Computed values

Task: estimate the DFT-HSE06 result for chalcopyrite silver gallium disulfide.
Answer: computed minimum vertical gap between the valence and conduction bands 2.25 eV
When AgGaS2 (I-42d) is measured, the band gap is 2.55 eV (chalcopyrite).

Q: What does DFT-HSE06 give for chalcopyrite copper aluminium disulphide?
A: The computed minimum vertical gap between the valence and conduction bands is 3.16 eV.
As measured, it has a band gap of 3.49 eV (chalcopyrite, direct).

Task: estimate the DFT-r2SCAN result for BiLiSe₂ (space group R-3m).
Answer: computed minimum vertical gap between the valence and conduction bands 1.39 eV